First-principles data

We ran MACE-MPA-0 (machine-learned potential) on Au2Pb5 (R-3m) and found that its average volume per atom is 30.2 Å^3/atom.